Computed values

When Ca6AuAg in No. 139 is calculated with r2SCAN+D3(BJ)-ATM, the electronic density of states near the Fermi level (within about 0.2 eV) is 0.873 states/eV per atom.

We ran r²SCAN on the (100) surface of Co2Ni8Zn in C2/m (12.2 Å film) and found that its electronic density of states near the Fermi level (within about 0.2 eV) is 0.884 states/eV per atom, its near-EF spin polarization is -63.58 % and its highest spin moment of any atom is 2.186 Bohr magnetons.

When the (100) surface of Ba2LaRh in P4/nmm (10.2 Å film) is calculated with GGA-PBEsol, the surface energy γ is 0.64 J/m2.

We ran r²SCAN on a neutral scandium vacancy in Sc2MoO6 in No. 136 (36-atom cell, from the pure elements) and found that its ΔEf is 13.68 eV.

We ran HSE12s on the (110) surface of FeCo3Ni2 in C2/m (9.6 Å film) (remark: doubtful: the run may have ended in a false, metastable or unconverged electronic or spin state) and found that its work function Φ is 4.30 eV.

We ran r²SCAN on a tellurium-for-arsenic substitution (site 1 of 2) in Nb4AsP3 in No. 8 (1 in 4) and found that its energy of substitution is 1.46 eV.

We ran HSE on the (10-10) face of PdNiIn3 in No. 164 (3.8 Å film) and found that its calculated energy gap is 0.00 eV.

We ran GGA-PBEsol on Sc3NiGa3Ge2 in No. 189 and found that its lowest optical phonon frequency at Γ (imaginary shown as negative) is 116.7 cm-1.

When a (100) slab of RhNi3 (about 8 Å thick ({0001} on the underlying hexagonal axes), with Pd for the outermost Ni) is calculated with r²SCAN, the magnetic moment is 0.66 μ_B/atom.

When a neutral Ge-on-Si antisite (site 1 of 6) in SnSi3C2Ge2 in P3m1 (48-atom cell, from the pure elements) is calculated with GGA-PBEsol, the ΔEf is 0.49 eV.

We ran GGA-PBEsol on a palladium-for-aluminum substitution in Pt3Al in No. 140 (25% Pd) and found that its electronic density of states near the Fermi level (within about 0.4 eV) is 0.875 states/eV per atom.

We ran HSE on a neutral nitrogen vacancy in LaRuNAs in No. 129 (32-atom cell, from the pure elements) (remark: doubtful: it includes the strain energy of another functional's geometry) and found that its ΔEf is 1.10 eV.

When the (1 0 0) face of W5Mo7 in No. 12 (6.7 Å film) is calculated with EAM (force field), the surface energy γ is 2.40 J/m2.

We ran MVS on a ruthenium-for-silicon substitution in TaSi2 in No. 151 (1 in 18) and found that its electronic density of states near the Fermi level (within about 0.4 eV) is 0.341 states/eV per atom.

We ran r²SCAN on the (11-20) face of CaO in No. 194 (9.9 Å film) and found that its surface energy γ is 0.88 J/m2. In the lab, CaO (Fm-3m) shows a mean surface energy of 1.31 J/m² (296 K, total surface energy, heat of solution).

We ran WC on the (1 0 0) face of Cd5STe4 in No. 44 (6.7 Å film) and found that its calculated smallest valence-to-conduction band gap at the same k-point is 1.565 eV.

When a mercury-for-aluminum substitution (site 3 of 3) in FeCo6Al5 in No. 12 (1 in 15) is calculated with r²SCAN, the unit-cell edge length a is 4.030 Å, the lattice constant b is 12.11 Å, the c-axis lattice parameter is 5.708 Å, the mean dopant-site bond length (CN = 8) is 2.540 Å and the relative variation of the volume per atom is 2.503 %.

When neutral indium on the arsenic site (site 3 of 6) in In6GaNAs6 in No. 8 (42-atom cell, from the pure elements) is calculated with mBEEF (remark: doubtful: it includes the strain energy of another functional's geometry), the ΔEf is 2.21 eV.

When the (1 1 1) face of CuSn2 in No. 225 (18.5 Å film) is calculated with r²SCAN, the electronic density of states near the Fermi level (within about 0.2 eV) is 0.431 states/eV per atom.

When a neutral Bi vacancy (site 2 of 2) in CsRbMg2Bi2 in P4mm (48-atom cell) is calculated with GGA-PBEsol (remark: doubtful), the M_tot per cell is 0.485 Bohr magnetons and the highest spin moment of any atom is 0.021 Bohr magnetons.

We ran r²SCAN on neutral scandium on the magnesium site (site 1 of 2) in Mg3Sc4Hf in No. 123 (32-atom cell) and found that its electronic density of states near the Fermi level (within about 0.4 eV) is 1.055 states/eV per atom.

When K2HSBr in P21/m is calculated with mBEEF, the average electron effective mass is 0.45 mₑ.

We ran HSE on Ag3Al4 in No. 146 and found that its electronic density of states near the Fermi level (within about 0.4 eV) is 0.280 states/eV per atom.

When a neutral arsenic vacancy (site 1 of 4) in In4GaAs4Sb in No. 8 (30-atom cell, from the pure elements) is calculated with r2SCAN+SOC (remark: doubtful: it includes the strain energy of another functional's geometry), the ΔEf is 2.79 eV.

We ran GGA-PBEsol on a neutral cobalt vacancy in SrCo3B2 in No. 191 (36-atom cell) and found that its electronic density of states near the Fermi level (within about 0.4 eV) is 0.537 states/eV per atom.

We ran GGA-PBEsol on neutral interstitial oxygen in ScCuZrSe4 in No. 74 (28-atom cell) and found that its calculated occupied-unoccupied gap is 0.017 eV.

We ran HSE on the (110) surface of Nb2WCrC2 in P4mm (6.7 Å film) (remark: doubtful: it includes the strain energy of another functional's geometry) and found that its surface energy γ is 2.34 J/m2.

When the (010) surface of Sc2S2Te in Immm (7.6 Å film) is calculated with MACE-MPA-0 (machine-learned potential), the surface energy γ is 0.32 J/m2.

When an antimony-for-manganese substitution in τ-MnAl (1 in 16) is calculated with r²SCAN, the electronic density of states near the Fermi level (within about 0.4 eV) is 0.519 states/eV per atom, the near-EF spin polarization is -29.68 % and the highest spin moment of any atom is 3.222 Bohr magnetons.

When GeTiTe3 in No. 148 is calculated with DFT-LDA, the lowest optical phonon frequency at Γ (imaginary shown as negative) is 19.06 cm-1.

We ran B3LYP on Ga2SbP in No. 26 and found that its calculated energy gap is 1.23 eV.

When a neutral Se vacancy (site 3 of 6) in TaW3S2Se6 in Pm (24-atom cell) is calculated with r²SCAN (remark: doubtful: the average over energy may be far from the value at the Fermi level itself, and can even change the other way), the electronic density of states near the Fermi level (within about 0.4 eV) is 0.147 states/eV per atom.